Computed values

Task: estimate the DFT (r2SCAN) result for Au1 Ba2 Ga7 in P4mm.
Answer: calculated band gap E_g 0.00 eV

Task: estimate the hybrid DFT (HSE06) result for Na3BaSr2As2P in Amm2.
Answer: calculated band gap E_g 1.76 eV

Task: estimate the r²SCAN with spin–orbit coupling result for Al1 Cu1 Se1 Te1 in I2_12_12_1.
Answer: spin-orbit split-off energy 0.30 eV, VB spin splitting 0.00 meV, k-linear spin-splitting coefficient of the valence band 0.08 eV Å and CB spin splitting 0.00 meV

Task: estimate the r²SCAN+U+rVV10 result for K3Mn2Br2Cl5 in I4/mmm.
Answer: formation energy from the elements -1.87 eV per atom

Task: estimate the DFT (r2SCAN) result for Ge1 Lu1 Pt1 in Pnma.
Answer: avg. Bader charge (Lu) 1.75 e, avg. Bader charge (Pt) -1.57 e and avg. Bader charge (Ge) -0.17 e

Task: estimate the r²SCAN+rVV10 result for ordered Na0.8Li0.2Br in R-3m.
Answer: electron DOS effective mass 0.33 m_0, effective density of states for electrons at room temperature 4.9e+18 per cm³, gap to the next-higher conduction band 0.66 eV, effective mass of holes 3.3 m_0, density of states effective mass of holes 7.4 m_0 and N_v at room temperature 5.1e+20 per cm³

Task: estimate the DFT (r2SCAN) result for CeRh2B2C in I4/mmm.
Answer: max. atomic-sphere spin moment m_s 0.55 μ_B

Task: estimate the DFT (r2SCAN) result for Pd4 Pt1 Ta2 in C2/m.
Answer: ρλ along the worst axis 27.6 ×10⁻¹⁶ Ω m²